compound; space group; case; method; remark; result
GaAl4Sb5; Cm; +2.4% biaxial strain in the (100) plane; LDA; -; conduction-band effective mass 0.04 m_0
HgS₂Sn; P6̄m2; -; rev-vdW-DF2; -; "a-axis length 4.134 Å; lattice parameter c 16.43 Å; theoretical density 5.234 g cm⁻³; average nearest-neighbor distance 2.573 Å"
CuTa; Pm3̄m; -; LAK; doubtful; electronic density of states near the Fermi level (within about 0.2 eV) 0.254 states/eV per atom
O₃ScY; R3̄c; -; PBE; -; atomic volume 14.3 Å³/atom
AlO₆Sc₃; R3; -; PBEsol; -; atomic volume 10.7 Å³/atom
AlBiO₃; Pmm2; at 6 GPa; PBE; doubtful; electronic density of states near the Fermi level (within about 0.2 eV) 0.175 states/eV per atom
MoS₂; -; ultrathin sheet, +1.6% uniaxial strain in its plane, at right angles to a shortest lattice vector; r²SCAN; -; E_vac − E_CBM 4.54 eV
Ni₂ReSi; Fm3̄m; -; PBEsol; doubtful; magnetization M 0.09 μ_B/atom
Ca₂Cl₆CsRb; P4/mmm; -; PBEsol; -; "theoretical density 2.791 g cm⁻³; average nearest-neighbor distance 2.886 Å; a-axis length 5.338 Å; lattice parameter c 10.68 Å; Ca-site bond length averaged over the 6 nearest neighbours 2.669 Å"
Br₆CaRb₂Sr; P2₁/c; -; PBE+D3(BJ); -; calculated band gap 4.49 eV
AsClO₄Y₄; P2/m; -0.5% uniaxial strain along [010]; r²SCAN; -; atomic volume 17.2 Å³/atom
MnFeCo2; P2/m; -; MEAM (force field); -; bulk modulus 192 GPa
HfN₆Ti₅; P3̄1m; -; PBE; -; "theoretical density 6.711 g cm⁻³; average nearest-neighbor distance 2.168 Å; a-axis length 5.214 Å; lattice parameter c 5.275 Å; Ti-site bond length averaged over the 6 nearest neighbours 2.174 Å"
NaLiSn4O6; P-3m1; -; PBE; -; "theoretical density 5.212 g cm⁻³; average nearest-neighbor distance 2.260 Å; a-axis length 3.292 Å; Sn-site bond length averaged over the 6 nearest neighbours 2.499 Å"
ClF₂La₂Sb; P4mm; on the lattice of La2AsF2Cl; PET-MAD-S 1.6 (machine-learned potential); -; "VRH shear modulus G 30.14 GPa; isotropic Young's modulus in the Voigt–Reuss–Hill (VRH) scheme 81.84 GPa; C11 138.0 GPa; C12 65.98 GPa; C13 84.10 GPa; C33 118.5 GPa"
B32 GaLi; -; -; r²SCAN; -; "electronic density of states near the Fermi level (within about 0.2 eV) 0.133 states/eV per atom; VRH shear modulus G 36.34 GPa; isotropic Young's modulus in the Voigt–Reuss–Hill (VRH) scheme 87.59 GPa; C11 77.40 GPa; C12 35.56 GPa; C44 52.59 GPa"